{"formula": "rhombohedral La2Si2Te", "sg": "R-3m", "case": "keeping the La2Ge2Te lattice", "xc": "HSEsol+SOC", "density of states N(E) averaged over approximately E_F ± 0.2 eV [states/eV per atom]": 0.284}
{"formula": "cubic ScGd3O", "sg": "Pm-3m", "case": "(001) in-plane biaxial strain of +2.4%", "xc": "PBEsol+SOC", "remark": "not the ground state", "density of states N(E) averaged over approximately E_F ± 0.2 eV [states/eV per atom]": 1.136, "largest single-site spin moment (m_max) [Bohr magnetons]": 6.824, "maximum magnitude of the site-projected orbital moment [Bohr magnetons]": 0.058}
{"formula": "orthorhombic Pt5Fe", "sg": "Cmmm", "xc": "SOGGA11", "density of states N(E) averaged over approximately E_F ± 0.2 eV [states/eV per atom]": 1.047, "spin polarization near E_F [%]": -19.62, "largest single-site spin moment (m_max) [Bohr magnetons]": 3.253}
{"formula": "rhombohedral Pb2FeKO6", "sg": "R3", "xc": "optPBE-vdW", "remark": "not the ground state", "density of states N(E) averaged over approximately E_F ± 0.2 eV [states/eV per atom]": 0.231, "spin polarization near E_F [%]": 15.20, "largest single-site spin moment (m_max) [Bohr magnetons]": 2.138}
{"formula": "tetragonal RhIr2Fe", "sg": "I-4m2", "case": "at a pressure of 6 GPa", "xc": "DFT (PBEsol)", "density of states N(E) averaged over approximately E_F ± 0.2 eV [states/eV per atom]": 1.074, "mean magnitude of the group velocity on the Fermi surface [10⁵ m/s]": 3.720, "spin polarization near E_F [%]": 0.91, "largest single-site spin moment (m_max) [Bohr magnetons]": 2.368}
{"formula": "Heusler SnPd2Hf", "case": "(001) in-plane biaxial strain of +1.6%", "xc": "DFT-LDA", "density of states N(E) averaged over approximately E_F ± 0.2 eV [states/eV per atom]": 0.389, "mean magnitude of the group velocity on the Fermi surface [10⁵ m/s]": 5.159, "E_strain [meV per atom]": -1.075, "average in-plane stress (σ_xx + σ_yy)/2 (tensile > 0) [GPa]": -0.552}
{"formula": "cubic Mn2CrSi", "sg": "Fm-3m", "case": "keeping the WMn2Si lattice", "xc": "r2SCAN meta-GGA", "remark": "doubtful", "density of states N(E) averaged over approximately E_F ± 0.2 eV [states/eV per atom]": 1.105, "mean magnitude of the group velocity on the Fermi surface [10⁵ m/s]": 2.625, "spin polarization near E_F [%]": -49.88, "largest single-site spin moment (m_max) [Bohr magnetons]": 2.939}
{"formula": "cubic AuPd7", "sg": "Fm-3m", "xc": "r2SCAN+SOC", "density of states N(E) averaged over approximately E_F ± 0.2 eV [states/eV per atom]": 1.643}
{"formula": "monoclinic TaWGeSi3", "sg": "Cm", "xc": "r2SCAN meta-GGA", "density of states N(E) averaged over approximately E_F ± 0.2 eV [states/eV per atom]": 0.221, "orientationally averaged unscreened plasma frequency [eV]": 4.334, "direction-averaged ρλ [10⁻¹⁶ Ω m²]": 18.77}
{"formula": "MnAlTe", "sg": "F-43m", "case": "on the lattice of MnRhTe", "xc": "LDA+SOC", "density of states N(E) averaged over approximately E_F ± 0.2 eV [states/eV per atom]": 1.060, "largest single-site spin moment (m_max) [Bohr magnetons]": 2.773, "maximum magnitude of the site-projected orbital moment [Bohr magnetons]": 0.047}
{"formula": "tetragonal Si7C", "sg": "P-4m2", "case": "(001) in-plane biaxial strain of +1%", "xc": "r2SCAN meta-GGA", "remark": "doubtful: the average over energy may be far from the value at the Fermi level itself, and can even change the other way", "density of states N(E) averaged over approximately E_F ± 0.2 eV [states/eV per atom]": 0.024}
{"formula": "orthorhombic AlZnCuTi", "sg": "Pmmm", "xc": "DFT-LDA", "density of states N(E) averaged over approximately E_F ± 0.2 eV [states/eV per atom]": 0.665, "mean magnitude of the group velocity on the Fermi surface [10⁵ m/s]": 3.662}